DFT results

crystal	symmetry	method	product of resistivity and electron mean free path along the least favourable axis [×10⁻¹⁶ Ω m²]
TaCo2B	P21/c	r2SCAN	70.1